DFT results

With r²SCAN with HSE06 band edges, we obtain for a film of Re on Ga₂AsP(001) (remark: this method failed a lab check: a barrier's change between two contacts on one III–V crystal; this method failed a lab check: a barrier's change between two nitrides or other such compounds on Si or Ge) an n-type barrier height of 0.996 eV and a p-type barrier height of 0.812 eV.
With r²SCAN+rVV10 with HSE06 band edges, we obtain for P-3m1 PdTe2(0001) on Fm-3m GeTe(111) (remark: this method failed a lab check: a barrier's change between two metals on one substrate) an n-type barrier height of 0.494 eV and a p-type barrier height of -0.212 eV.
With r²SCAN+rVV10 with HSE06 band edges, we obtain for a MAX-phase Ti₂AlN(0001)/cubic Ge(111) Schottky contact (remark: this method failed a lab check: a barrier's change between two metals on one substrate) an n-type barrier height of 0.732 eV and a p-type barrier height of -0.0611 eV.
Calculations on a fcc Al(110)/monoclinic YNbO₄(010) Schottky contact, fit 2 with r²SCAN+rVV10 with HSE06 band edges (remark: this method failed a lab check: a barrier's change between two metals on one substrate) yield an n-type barrier height of 0.477 eV and a p-type barrier height of 4.71 eV.
With r²SCAN+rVV10 with HSE06 band edges, we obtain for Cu(001) bonded to MgO(001) (rock salt type) an n-type barrier height of 3.59 eV.
Calculations on a trigonal NiTe₂(0001)/rhombohedral RbLaO₂(0001) Schottky contact with r²SCAN+rVV10 with HSE06 band edges (remark: this method failed a lab check: a barrier's change between two metals on one substrate) yield an n-type barrier height of 4.05 eV and a p-type barrier height of 0.700 eV.
Calculations on 1L-SnS/graphite with r²SCAN+rVV10 with HSE06 band edges (remark: this method failed a lab check: a barrier's change between two contacts, against spectra) yield an n-type barrier height of 1.79 eV and a p-type barrier height of 0.349 eV.
With r²SCAN+rVV10 with HSE06 band edges, we obtain for a hexagonal Ti(101̄1)/orthorhombic Zn₂SnO₄(101) [spinel (111)] Schottky contact (remark: this method failed a lab check: a barrier's change between two metals on one substrate) an n-type barrier height of -0.324 eV and a p-type barrier height of 3.14 eV.
Calculations on an orthorhombic YSi(001)/anti-bixbyite Mg₃P₂(110) Schottky contact with r²SCAN+rVV10 with HSE06 band edges (remark: this method failed a lab check: a barrier's change between two metals on one substrate) yield an n-type barrier height of 0.308 eV and a p-type barrier height of 1.92 eV.
With r²SCAN+rVV10 with HSE06 band edges, we obtain for a hexagonal Nd(0001)/monoclinic ZrO₂(110) Schottky contact (remark: this method failed a lab check: a barrier's change between two metals on one substrate; 4f levels left out) an n-type barrier height of 0.620 eV and a p-type barrier height of 4.58 eV.
With r²SCAN with HSE06 band edges, we obtain for a film of Os on InAlP₂(001) (remark: this method failed a lab check: a barrier's change between two contacts on one III–V crystal; this method failed a lab check: a barrier's change between two nitrides or other such compounds on Si or Ge) an n-type barrier height of 1.07 eV and a p-type barrier height of 1.16 eV.
With r²SCAN+rVV10 with HSE06 band edges, we obtain for a CsCl-type NdZn(110)/InSe(0001) (P6̄m2) Schottky contact (remark: this method failed a lab check: a barrier's change between two metals on one substrate; 4f levels left out) an n-type barrier height of 0.630 eV and a p-type barrier height of 0.472 eV.
Calculations on CoAl(110) on Sr-ended SrHfO3(010) (orthorhombic perovskite structure) with r²SCAN+rVV10 with HSE06 band edges yield an n-type barrier height of 2.71 eV.
With r²SCAN with HSE06 band edges, we obtain for a film of Ru₂Si on BP(001) (remark: this method failed a lab check: a barrier's change between two contacts on one III–V crystal; this method failed a lab check: a barrier's change between two nitrides or other such compounds on Si or Ge) an n-type barrier height of 1.41 eV and a p-type barrier height of 0.541 eV.
Calculations on an α-V₃S(110)/tetragonal MgSiAs₂(110) Schottky contact with r²SCAN+rVV10 with HSE06 band edges (remark: this method failed a lab check: a barrier's change between two metals on one substrate) yield an n-type barrier height of 0.696 eV and a p-type barrier height of 1.06 eV.
With r²SCAN+rVV10 with HSE06 band edges, we obtain for a L12 NbRh₃(110)/trigonal BaMg₂As₂(0001) Schottky contact (remark: this method failed a lab check: a barrier's change between two metals on one substrate) an n-type barrier height of 0.594 eV and a p-type barrier height of 0.979 eV.